| formula | space group | case | functional | remark | result | lab value |
|---|---|---|---|---|---|---|
| NiVTe2 | Pmna | - | r2SCAN+rVV10 | - | net magnetic moment 0.00 μB/atom | - |
| CsAgCu$_2$Se$_2$ | C2/m, no. 12 | NM calculation | DFT-PBE | - | density 4.46 g/cm³; cohesive energy 3.06 eV/atom | - |
| Sr$_2$Mn$_2$BiAs$_3$ | Imm2, no. 44 | - | r2SCAN+rVV10 | - | largest atomic moment 3.95 μB; magnetisation 0.00 T; lead of parallel spins over the best other order -427.5 meV per magnetic atom | - |
| NaLiCo$_2$O$_4$ | P6$_3$/mmc, no. 194 | - | r2SCAN+rVV10 | - | calculated band gap 1.82 eV | - |
| K$_2$BeS$_2$ | Ibam, no. 72 | - | AFQMC on cohesion (with the RPA's size correction) | - | cohesive energy by AFQMC 3.62 eV per atom; share of the cohesive energy that comes from correlation 31 % | - |
| Y$_2$Pt$_3$Si | P2$_1$/c, no. 14 | NM calculation | DFT-r2SCAN | - | formation energy -1.27 eV/atom | - |
| LiAuO$_2$ | Immm, no. 71 | - | r2SCAN+rVV10 | - | net magnetic moment 0.00 μB/atom | - |
| Ba$_3$GeCl$_2$ | Pnma, no. 62 | - | HSEsol | - | formation energy -1.65 eV/atom | - |
| CuCl | Pa-3 | - | DFT-HSE06 | - | calculated band gap 2.18 eV | CuCl (F-43m): band gap = 3.4 eV (0 K) |
| cubic K2PtBr6 | Fm-3m | - | G0W0 with spin-orbit coupling | - | calculated band gap 3.00 eV | - |
| Ca$_3$La$_2$Pb$_3$ | P6$_3$/mcm, no. 193 | - | DFT-PBE | - | net magnetic moment 0.00 μB/atom | - |
| La$_2$NiScO$_6$ | P2$_1$/c, no. 14 | - | DFT-r2SCAN | the crystal is unstable | energy to give off O2 1.64 eV per molecule | - |
| CsAgTe | P6$_3$/mmc, no. 194 | - | DFT-PBE | - | formation energy -0.68 eV/atom | - |
| Sr$_2$PdO$_3$ | Immm, no. 71 | - | r2SCAN+rVV10 | - | shear modulus 66 GPa; Young's modulus 165 GPa | - |
| BaGa$_4$ | I4/mmm, no. 139 | - | DFT-r2SCAN | - | bulk modulus 54 GPa | - |
| ZrCo$_6$Ga$_6$ | Immm, no. 71 | - | DFT-r2SCAN | - | net magnetic moment 0.00 μB/atom | - |
| Pb$_2$TiTcO$_6$ | C2/m, no. 12 | - | DFT-r2SCAN | - | magnetisation 0.00 T | - |
| Cu2TiTe2 | P-3m1 | - | DFT-PBE | - | largest atomic moment 1.38 μB; magnetisation 0.00 T; size of the spin polarisation at Fermi level 0.0 %; lead of parallel spins over the best other order -29 meV per magnetic atom | - |
| BaCu$_2$TiS$_4$ | P2, no. 3 | - | DFT-HSE06 | - | calculated least direct gap 2.67 eV | - |
| Ba$_3$Al$_2$Si$_3$ | P$\bar{6}$2m, no. 189 | - | DFT-r2SCAN | - | net magnetic moment 0.00 μB/atom | - |
| MnIr3 | Pm-3m | - | DFT-r2SCAN | - | net magnetic moment 0.00 μB/atom | - |
| K$_2$P$_3$ | Fmmm, no. 69 | - | HSEsol | - | net magnetic moment 0.00 μB/atom | - |
| TlLuO$_2$ | R$\bar{3}$m, no. 166 | - | HSE06+D3 | - | volume 16.1 Å³/atom | - |
| ordered K$_{0.2}$Li$_{0.8}$Br | I$\bar{4}$, no. 82 | - | DFT-r2SCAN | - | net magnetic moment 0.00 μB/atom | - |